Q: What does r²SCAN+U give for HeNiF₃ (No. 225)?
A: The magnetic moment is 0.20 μB/atom.

Task: estimate the r²SCAN+rVV10 result for sodium perrhenate (No. 63).
Answer: theoretical band-gap energy 4.81 eV

Q: What does DFT (PBE) give for HoNiO3 (Pnma) (remark: 4f moments left out)?
A: The site magnetic moment (max.) is 0.77 μ_B, the spontaneous magnetization is 0.22 T, the magnitude of the spin polarisation P at the Fermi energy is 57 % and the min(E_non-FM) − EFM is 11 meV per magnetic atom.

Task: estimate the r²SCAN+rVV10 with independent particles and G0W0's gap, where absorption reaches 1 per μm result for ZnSc₂S₄ thiospinel (gap: G0W0, wavelength: 589, thickness: 500) (remark: 1.06 eV above the gap).
Answer: photon energy at which the absorption coefficient reaches 1 μm⁻¹ 3.11 eV

Task: estimate the DFT (PBE) result for ZrMoNi2Ga2 (P-62m).
Answer: ρ 8.30 g/cc, formation energy ΔEcp relative to the most competing phases 102 meV per atom, cohesive energy of the solid 4.91 eV atom⁻¹ and D(EF) 0.74 per eV per atom

Task: estimate the hybrid DFT (HSE06) result for Pr₂Ti₂O₅S₂ (No. 139) (remark: 4f levels left out).
Answer: theoretical minimum vertical gap between the valence and conduction bands 2.05 eV

Q: What does r²SCAN+rVV10 give for Cu2FeSnS4 (I-42m)?
A: The magnetic moment is 0.00 μB/atom.

Task: estimate the r²SCAN+rVV10 result for Ca₄SbPO (No. 107).
Answer: ρ 3.31 g/cc, formation energy ΔEcp relative to the most competing phases 7 meV per atom and cohesive energy of the solid 4.48 eV atom⁻¹

Task: estimate the DFT (r2SCAN) result for Ta₆Ni₈Os₈Si₇ (No. 225).
Answer: magnetic moment 0.00 μB/atom

Q: What does DFT (PBE) give for Zr₅SnBi₂ (No. 15)?
A: The magnetic moment is 0.00 μB/atom.

Q: What does the learned potential PET-MAD, at its own relaxed structure and not DFT's give for Hg₂HfF₆ (No. 12)?
A: The volume after relaxation with a machine-learning potential only is 18.00 Å3/atom, the formation energy of the structure optimised solely with a machine-learnt potential is -2.849 eV atom⁻¹ and the MLIP E_hull (MLIP-relaxed structure) is 27 meV per atom.

Task: estimate the r²SCAN+U result for V4O5 (C2/m).
Answer: site magnetic moment (max.) 1.78 μ_B, spontaneous magnetization 0.00 T and min(E_non-FM) − EFM -255 meV per magnetic atom

Q: What does HSEsol give for Rb₂AgCuCl₆ (No. 139)?
A: The theoretical minimum vertical gap between the valence and conduction bands is 0.51 eV, the ρ is 3.65 g/cc and the formation energy ΔEcp relative to the most competing phases is 23 meV per atom.

Q: What does hybrid DFT (HSE06) give for KLiPtTe₂ (No. 11)?
A: The theoretical band-gap energy is 1.30 eV.

Task: estimate the r²SCAN+rVV10 result for Ba2As (I4/mmm).
Answer: ρ 5.22 g/cc, formation energy ΔEcp relative to the most competing phases 65 meV per atom and D(EF) 0.52 per eV per atom

Task: estimate the DFT (PBE) result for CaTa₂B₆ (No. 191).
Answer: bulk modulus 218 GPa

Q: What does DFT (r2SCAN) give for Pa₂InGe₂ (No. 127) (nonmagnetic calculation)?
A: The bulk modulus is 106 GPa.

Task: estimate the DFT (r2SCAN) result for CdRu₂O₆ (No. 136).
Answer: ρ 6.60 g/cc, formation energy ΔEcp relative to the most competing phases 55 meV per atom and cohesive energy of the solid 4.50 eV atom⁻¹

Task: estimate the DFT (r2SCAN) result for LiNbN₂ (No. 141).
Answer: magnetic moment 0.00 μB/atom

Task: estimate the HSEsol result for ZnBe₂Pt₂S₅ (No. 44).
Answer: formation energy per atom -0.91 eV atom⁻¹

Q: What does DFT (r2SCAN) give for EuH2B2O5 (Cm) (remark: the magnetic order is undecided)?
A: The magnetic moment is 0.70 μB/atom.

Q: What does r²SCAN+rVV10 give for CoO(OH)·H₂O (No. 1) (nonmagnetic calculation)?
A: The volume per atom is 6.9 Å3/atom.

Q: What does DFT (r2SCAN) give for NaFeP (No. 129)?
A: The bulk modulus is 52 GPa.

Task: estimate the r²SCAN+rVV10 result for bromine monochloride (No. 1).
Answer: magnetic moment 0.00 μB/atom

In experiments on NaF (Fm-3m), the band gap is 11.5 eV (approximate).
Q: What does hybrid DFT (HSE06) give for sodium fluoride (No. 194)?
A: The theoretical minimum vertical gap between the valence and conduction bands is 8.53 eV.

Task: estimate the r²SCAN+rVV10 result for Be₆As₃P (No. 137).
Answer: magnetic moment 0.00 μB/atom

Q: What does DFT (r2SCAN) give for CaAl₃GeS₅ (No. 164)?
A: The formation energy ΔEcp relative to the most competing phases is 98 meV per atom.

Q: What does DFT (r2SCAN) give for Eu2SiS4 (P21)?
A: The magnetic moment is 2.00 μB/atom.

Task: estimate the r²SCAN+rVV10 result for CsLu₃O₅ (No. 47).
Answer: formation energy per atom -3.42 eV atom⁻¹

Q: What does hybrid DFT (HSE06) give for CsYCd₃S₅ (No. 160)?
A: The theoretical band-gap energy is 2.67 eV.

Q: What does r²SCAN+rVV10 give for CsCuCl2 (R-3m)?
A: The volume per atom is 30.8 Å3/atom.

Task: estimate the DFT (r2SCAN) result for LiOsO₂F₂ (No. 18).
Answer: formation energy per atom -1.99 eV atom⁻¹